First-principles data

Compound; Space group; Functional; Lowest optical phonon at the zone centre (negative if imaginary) [cm⁻¹]
orthorhombic SiS2; Ibam; LDA; 80.73